First-principles data

dissociative attachment process e + SiF₃(OCH₂CF₃) → F + SiF₂(OCH₂CF₃)⁻ in the gas phase
functional: PBE0-D3(BJ)//ωB97X-D3(BJ)
remark: not checked against measurements
thermochemical threshold at 0 K: 4.32 eV

reaction InOF(g) + e⁻ → InO⁺(g, loosely bound complex) + F⁻(g) + e⁻
functional: ωB97M-V//ωB97X-D3(BJ)
remark: not checked against measurements
thermochemical threshold at 0 K: 9.45 eV

the gas-phase dissociative electron attachment e⁻ + Mo(NtBu)Me2 → MoMe2 + NtBu⁻
functional: ωB97M-V//ωB97X-D3(BJ)
remark: not checked against measurements
thermochemical threshold at 0 K: 4.14 eV

the gas-phase dissociative ionization e⁻ + HfHCl → HfCl + H⁺ + 2 e⁻
functional: PBE0-D3(BJ)//ωB97X-D3(BJ)
remark: not checked against measurements
thermochemical threshold at 0 K: 16.50 eV